Computed values

At the DD-PBE0 on HSE06 geometries level, interstitial Fe in β-Si3N4 (P63/m) (charge -2, spin 1, about Cs symmetry, nucleus: Si with 4 N at 1.71 to 1.74 Å, 3.69 Å from the atom with the most spin, mean of 2 alike) shows a net unpaired spin inside the atomic Voronoi polyhedron of -0.003 electrons. At the ωB97M-V//ωB97X-D3(BJ) level, dissociative electron ionisation of an isolated ZrCl molecule (products: Zr, Cl⁺, 2 e⁻) (remark: not checked against measurements; a ground state's spin is unsure; an atom's spin-orbit lowering may be too small) shows a 0 K thermochemical limit for the reaction of 17.62 eV. According to transition-state theory on rev-vdW-DF2//r2SCAN+rVV10, bis(ethylcyclopentadienyl)ruthenium adsorbed on a full inhibitor layer of methoxytrimethylsilane (bound by SiMe3(OMe) → SiC4H11O* + ½ H2; 2.5 per nm²), less one molecule per cell, on bare ruthenium(0001) (1.57 nm² of surface per supercell) (remark: not checked against measurements; with estimated vibrations) has an activation energy of non-dissociative desorption at 250 °C (Arrhenius) of 0.67 eV, a log10[k_des,mol (s⁻¹)] at 150 °C of 10.2, a log10[k_des,mol (s⁻¹)] at 250 °C of 11.7 and a log10[k_des,mol (s⁻¹)] at 350 °C of 12.8. At the B2GP-PLYP-D3(BJ)//ωB97X-D3(BJ) level, the gas-phase DEA reaction SiBr2I2 + e⁻ → SiBrI2⁻ + Br (remark: not checked against measurements) shows a 0 K thermochemical limit for the reaction of 0.46 eV. At the transition-state theory on optB88-vdW//r2SCAN+rVV10 level, tetraisopropoxohafnium adsorbed on a full inhibitor layer of bis(dimethylamino)dimethylsilane (bound by SiMe2(NMe2)2 + H* → SiC4H12N* + C2H7N; 2.1 per nm²), less one molecule per cell, on a-SiO2 with an OH site density of 4.1 sites/nm² (1.45 nm² of surface per supercell) (remark: not checked against measurements; crowded by its periodic images; one patch of a glass that a learned potential made; the reference layer relaxed to a lower form; the slab has a lower form; with estimated vibrations) shows an activation energy of non-dissociative desorption at 250 °C (Arrhenius) of 1.52 eV, a log10[k_des,mol (s⁻¹)] at 150 °C of 1.8, a log10[k_des,mol (s⁻¹)] at 250 °C of 5.2 and a log10[k_des,mol (s⁻¹)] at 350 °C of 7.6. According to r2SCAN molecular dynamics, a recoiling Si atom in Si (Fd-3m) (bonded to 4 Si, 144-atom cell at 0 K, kicked about 3° off [110], 37° from pointing at a bonded neighbour, on a line that passes 0.2 Å from the Si atom 3.8 Å ahead) has a maximum kinetic energy of any atom other than the PKA at a recoil energy of 6.91 eV of 2.9 eV, a maximum kinetic energy of any atom other than the PKA at a recoil energy of 8.29 eV of 2.1 eV, a maximum kinetic energy of any atom other than the PKA at a recoil energy of 9.95 eV of 2.5 eV, a maximum kinetic energy of any atom other than the PKA at a recoil energy of 11.9 eV of 3.1 eV, a maximum kinetic energy of any atom other than the PKA at a recoil energy of 13.1 eV of 3.9 eV and a maximum kinetic energy of any atom other than the PKA at a recoil energy of 14.3 eV of 2.9 eV. At the optB88-vdW on rev-vdW-DF2 geometries level, an ordered monolayer of the sulfonic acid C12H26O3S (R-SO3H → RSO3* + ½ H2, R = dodecyl) on (100) face of bare copper (areal density 4.51 nm⁻², 2-molecule supercell) (remark: not checked against measurements; noisy by about 0.05 eV) shows a work function Φ of the uncoated substrate of 4.85 eV. At the r2SCAN + Landauer transport level, Cl replacing Ni at a (110) twin boundary in NiSi (MnP-type) (solute coverage 1.47 atoms/nm²) (remark: this method missed its lab check on pure metals' clean boundaries) shows an excess specific resistance relative to the clean boundary of 0.48 fΩ m², an areal resistance of 1.64 fΩ m², an electron reflection coefficient R (mean) of 49.9 % and an areal Landauer conductance of 0.3035 ×10¹⁵ S/m². According to transition-state theory on r2SCAN+rVV10, the reaction HfCl4 → HfCl4* (between the inhibitors) at a full inhibitor layer of (dimethylamino)trimethylsilane (bound by SiMe3(NMe2) + H* → SiC3H9* + C2H7N; 3.4 per nm²), less one molecule per cell, on a-InGaZnO4 with an OH site density of 6.9 sites/nm² (1.16 nm² supercell, gas pressure 10 Pa) (remark: not checked against measurements; from a constrained structure, not a true saddle; one patch of a glass that a learned potential made; the slab has a lower form; the top may be a constrained point on the way into the layer; with estimated vibrations) has a lg(A/s⁻¹) for the forward reaction of the adsorbed reactant, T = 250 °C of 12.1 and a log10 of the surface reaction rate constant relative to the adsorbed state, k in s⁻¹, T = 250 °C of 9.2. At the DFT (r2SCAN) level, substitutional cadmium on the silicon site in sinoite (Si2ON2) shows a number of unpaired electrons in the -1 charge state of 1, a number of unpaired electrons in the -2 charge state of 0.0 and a number of unpaired electrons in the -4 charge state of 0.0. According to harmonic transition-state theory on optB88-vdW//rev-vdW-DF2, SiH2Br2(a) → SiH2Br(a) + Br(a) on the Mo(110) facet (remark: the same calculation in rev-vdW-DF2 missed its lab check on barriers; it probably has a faster way to split; further bonds break past the saddle) has a base-10 logarithm of the forward reaction rate constant in s⁻¹ at 200 °C of 12.2, a base-10 logarithm of the forward reaction rate constant in s⁻¹ at 300 °C of 12.3, a base-10 logarithm of the forward reaction rate constant in s⁻¹ at 400 °C of 12.4, a log10(k_rev/s⁻¹) at 300 °C, per site at unit coverages of 2.8 and a log10 of the reactive sticking coefficient at 300 °C of 0.0. According to hybrid DFT (HSE06), a Si vacancy near the interface of pseudomorphic Si0.5Ge0.5 on Si(001) (2.0 Å into the Si from interface 1, at a site bonded to 4 Si) (remark: one site in one model; this method missed its lab check) has an isotropic 29Si hyperfine parameter at the most spin-polarized atom in charge state +1 of -292.8 MHz. According to r2SCAN on HSE06 geometries, interstitial H next to interstitial H in hexagonal La2O3 (P-3m1) (charge -1, spin 1/2, about C2 symmetry, nucleus: O with 4 La at 2.30 to 2.43 Å and 2 H at 2.46 to 2.55 Å, 2.46 Å from the atom with the most spin, mean of 2 alike) (remark: this charge is never the stable one) has a ¹⁷O CQ of 1.38 MHz and a net unpaired spin inside the atomic Voronoi polyhedron of 0.054 electrons. At the r2SCAN+rVV10 level, the etch step (*Ge)3GeH + H2O(g) → (*Ge)2GeH(OH) + *GeH (H2O breaking the Ge-Ge back bond) on Ge(111) surface with each topmost Ge atom bonded to one H atom (simulation box with 1.25 nm² in-plane area) (remark: this method missed its lab check on barriers) shows an intrinsic activation barrier (referenced to the adsorbed reactants) of 1.96 eV, a ΔETS vs. isolated reactants of 1.84 eV, a backward activation energy Ea,b of 0.94 eV and an overall energy barrier (largest rise from any state to a later one) of 1.96 eV. According to r2SCAN+rVV10, a free-standing θ-Al2O3(010) slab (C2/m) with 9 cation layers (indexing cell: 11.8 × 2.9 × 5.6 Å, adsorbates: none) (remark: not checked against measurements; the k-mesh can miss a band edge) has a mean electron affinity χ of the two faces, referenced to the bulk conduction band minimum of 2.00 eV. According to rev-vdW-DF2, titanium cluster (n = 4) on a graphene support (unreacted with the surface) (remark: the same calculation in r2SCAN+rVV10 missed its lab check) has an energy of the heaped or upright form less the flat-lying form of -0.54 eV. At the DFT (r2SCAN) level, a Ga atom (with a share of the trapped electrons; neighbours O at 1.85, 1.93, 2.04 and 2.12 Å; nearest metal Ga at 2.48 Å; 2.69 Å from the defect) at interstitial H (charge -1; as a hydroxyl; nearest metals Ga at 2.4 Å, Ga at 2.7 Å, Ga at 3.6 Å, Ga at 3.7 Å and Ga at 3.7 Å) in non-crystalline Ga2O3 (remark: not checked against measurements; a learned potential made the glass; metals trap two of the electrons, and in HSE06 such forms are almost never as stable as charge +1; without the cell's charged background, about 0.2 eV higher per unit of positive charge; with the core hole its sign may differ) shows a Ga 1s binding energy shift in the initial-state approximation, relative to the Ga mean in the pristine film of -0.20 eV and an initial-state Ga 1s core-level binding energy shift relative to the same atom in the defect-free structure of 0.05 eV. According to scalar-relativistic ωB97M-V, the isolated neutral Mg–Cd diatomic system (lowest electronic state found, head-on collision, vs. center-of-mass energy) (remark: not checked against measurements) has a distance of closest approach r0 at E = 1000 eV of 0.517 angstrom and a distance of closest approach r0 at E = 3000 eV of 0.347 angstrom. At the r2SCAN+rVV10 level, the short-circuited Pd/KNbO3/Pd heterostructure (tetragonal P4mm film, all layers (001)-oriented) (16 cation planes thick, ending in NbO2 below and KO above, fcc Pd strained to fit the film, abrupt single-domain model, polarized toward the top interface, reached by spontaneous reversal from the opposite polarity, at the interface that the polarization points toward) (remark: not checked against measurements) shows an areal density of contacts between oxygen in the film and palladium in the electrode of 6.3 per nm², a min. contact length (film O to electrode Pd) of 2.30 angstrom, an average O–Pd contact length (O in the film, Pd in the electrode) of 2.30 angstrom, an areal density of contacts between potassium in the film and palladium in the electrode of 31.7 per nm², a min. contact length (film K to electrode Pd) of 2.76 angstrom and an average K–Pd contact length (K in the film, Pd in the electrode) of 3.49 angstrom. According to ωB97M-V//ωB97X-D3(BJ), gaseous B2Cl4 (name: diboron tetrachloride) has a ΔE_relax (cation, neutral geometry → cation geometry) of -0.74 eV and a ΔE for anion relaxation from the neutral equilibrium structure of -1.57 eV. According to optB88-vdW//rev-vdW-DF2, AlFI(ads) → AlF(ads) + I(ads) on RhAl(110) with mixed Al/Rh termination (remark: this method puts whole depositions too far uphill; a pose with a barely broken bond is lower) has a ΔE of reaction with adsorbates at infinite separation of -0.56 eV. At the DFT (r2SCAN) level, an In atom (with a share of the trapped electrons; neighbours O at 2.07, 2.18, 2.26 and 2.29 Å; nearest metal Ga at 2.70 Å; 1.71 Å from the defect) at an O vacancy (charge 0; the missing O was bonded to 2 In and 1 Ga; nearest metals Ga at 1.6 Å, In at 1.7 Å, In at 2.2 Å, Zn at 2.7 Å and Ga at 2.7 Å) in amorphous oxide with a metal composition of In:Ga:Zn = 1:3:2 (remark: not checked against measurements; a learned potential made the glass; with the core hole its sign may differ) shows an In 1s binding energy shift in the initial-state approximation, relative to the In mean in the pristine film of 0.56 eV and an initial-state In 1s core-level binding energy shift relative to the same atom in the defect-free structure of 0.16 eV. At the TASK level, V_O–S complex near the a-HfO2/a-InGaZn4O7 interface (depth in a-HfO2 = 0.2 Å, relative to interface 1) (remark: one site in one model; shallow levels aren't counted; includes a wider rearrangement of the stack) shows a most stable defect charge state with the Fermi energy at the amorphous InGaZn4O7 valence-band edge of 4 e and a defect charge state with the Fermi level at the conduction band edge of amorphous InGaZn4O7 of 0.00 e. According to ωB97X-D3(BJ), gaseous WSF3 (name: trifluorosulfidotungsten) has a largest ∠F–W–S of 125 °.